Calculated properties

| formula | system | method | remark | result |
|---|---|---|---|---|
| OH/H-terminated Si(100)-(2×1) (one of each per dimer, all OH on the same side of the dimer row) | C atom (in C2H4O; bonded to 3 H and C) of reacted MeCHO (inserted into a surface Si-Si bond), θ = 0.85 nm⁻² | r²SCAN ΔSCF on r²SCAN+rVV10 geometries | other products may be lower | E$_{B}$(C 1s) (adsorbate-free surface E$_{vac}$ = 0, calibrated to one experimental line) 289.36 eV |
| α-cristobalite SiO$_{2}$(101) surface with 4.9 single silanol groups per nm² | C atom (in C10H18HfNO; bonded to H, 2 C and Hf; one of 5 alike) of the adsorbed product of the step O-Hf(C5H5)(NMe2)2* + iPrOH → O-Hf(C5H5)(NMe2)(OiPr)* + HNMe2 (earlier: HfCp(NMe2)3 binds at O-H and loses NMe2 as HNMe2), θ = 0.61 nm⁻² | HSE06 ΔSCF on r²SCAN+rVV10 geometries | its lab check passed, but had no case like this; the product may have lower forms | E$_{B}$(C 1s) (adsorbate-free surface E$_{vac}$ = 0, calibrated to one experimental line) 290.32 eV |
| adsorbate-free Mo(110) | C atom (in C5H4; bonded to 2 C, and to 2 Mo of the surface) of the adsorbed product of the step C5H5* → C5H4* + H* (earlier: Cp is adsorbed alone), θ = 0.89 nm⁻² | RPBE ΔSCF on r²SCAN+rVV10 geometries | its lab check passed, but had no case like this; the product may have lower forms | binding energy E$_{b}$ of the carbon 1s level with respect to the Fermi energy after calibration to one experimental line 283.91 eV |
| Ru(0001)-p(2×2)-O (θ = 1/4, hcp sites) | C atom (bonded to 3 C) of intact adsorbed Pt(MeCp)Me3, θ = 0.99 nm⁻² | RPBE ΔSCF on r²SCAN+rVV10 geometries | its lab check passed, but had no case like this; partly dissociated, with a bond stretched by over 18% | binding energy E$_{b}$ of the carbon 1s level with respect to the Fermi energy after calibration to one experimental line 283.68 eV |
| clean NiSi(010) (Pnma setting, b the shortest axis) | C atom (bonded to 2 H, N and C; one of 2 alike) of intact adsorbed HNEt2, θ = 0.89 nm⁻² | PBEsol ΔSCF on r²SCAN+rVV10 geometries | its lab check passed, but had no case like this; the thin slab distorts; the surface is metastable, as it has a lower form | binding energy E$_{b}$ of the carbon 1s level with respect to the Fermi energy after calibration to one experimental line 286.24 eV |
| bare W(110) | C atom (in CH3; bonded to 3 H, and to 3 W of the surface; one of 2 alike) of reacted GaMe3 (split into CH3Ga (on W) and 2 × CH3 (on W)), coverage 0.88 per nm² | RPBE ΔSCF on r²SCAN+rVV10 geometries | its lab check passed, but had no case like this; other products may be lower | binding energy E$_{b}$ of the carbon 1s level with respect to the Fermi energy after calibration to one experimental line 284.43 eV |
| bare ($\bar{1}$11) surface of monoclinic HfO$_{2}$ | C atom (in C5H7O2; bonded to O and 2 C; one of 2 alike) of reacted acetylacetone (enol) (split into C5H7O2 (on Hf) and H (on O)), θ = 0.76 nm⁻² | PBEsol ΔSCF on r²SCAN+rVV10 geometries | its lab check passed, but had no case like this; other products may be lower; less sure, as electrons probably drifted into a level that the hole pulls down | E$_{B}$(C 1s) (adsorbate-free surface E$_{vac}$ = 0, calibrated to one experimental line) 292.27 eV |
| amorphous Al2O3 with 7.2 OH per nm² | C atom (bonded to 3 H and Al; one of 2 alike) of intact adsorbed AlMe2(OiPr), coverage 0.90 per nm² | r²SCAN ΔSCF on r²SCAN+rVV10 geometries | its lab check passed, but had no case like this; one small patch, and a learned potential made the glass; the surface is metastable, as it has a lower form; a bond of the surface opens | E$_{B}$(C 1s) (adsorbate-free surface E$_{vac}$ = 0, calibrated to one experimental line) 288.14 eV |
| clean RuAl(110) surface | C atom (bonded to 3 H and Al) of intact adsorbed AlMeCl2, θ = 1.00 nm⁻² | r²SCAN ΔSCF on r²SCAN+rVV10 geometries | its lab check passed, but had no case like this; at best metastable, as a reacted form is lower | binding energy E$_{b}$ of the carbon 1s level with respect to the Fermi energy after calibration to one experimental line 282.96 eV |
| pristine am-InGaZnO$_{4}$ surface | C atom (in C6H18N3Ti; bonded to 3 H and N; one of 6 alike) of reacted Ti(NMe2)4 (split into C6H18N3Ti (on O and Zn) and C2H6N (on Ga)), θ = 0.86 nm⁻² | PBEsol ΔSCF on r²SCAN+rVV10 geometries | its lab check passed, but had no case like this; one small patch, and a learned potential made the glass; other products may be lower | E$_{B}$(C 1s) (adsorbate-free surface E$_{vac}$ = 0, calibrated to one experimental line) 291.68 eV |
| gaseous bis(tert-butyl)tellurium (Te(tBu)2) | C atom (bonded to 3 C and Te; one of 2 alike), gas phase, single molecule | PBEsol ΔSCF on r²SCAN+rVV10 geometries | its lab check passed, but lacked some of these elements | C 1s core-electron binding energy (CEBE) relative to vacuum after calibration to a single measured line 290.68 eV; C 1s binding energy shift relative to C bonded to 4 H in gas-phase CH$_{4}$ -0.16 eV |
| bare Ir(111) | C atom (bonded to 3 H and O) of intact adsorbed MeOH, coverage 0.98 per nm² | PBEsol ΔSCF on r²SCAN+rVV10 geometries | - | binding energy E$_{b}$ of the carbon 1s level with respect to the Fermi energy after calibration to one experimental line 285.83 eV |